Computed values

Task: estimate the scalar-relativistic CCSD(T) result for a pair of neutral Sn and Pt atoms in vacuum (lowest-energy state found, with respect to the isolated atoms) (remark: not checked against measurements).
Answer: interaction energy (0.9 Å apart) 496.4 eV and interaction energy (1 Å apart) 315.0 eV